Computed values

Calculations on Te2Se (space group R3m, no. 160) (+2.4% (0001) biaxial strain) with M05-2X yield a theoretical band gap of 2.26 eV.